formula	space group	method	calculated band gap E$_g$ [eV]
rhombohedral Mg$_2$BO$_3$F	R$\bar{3}$c	B3LYP	6.44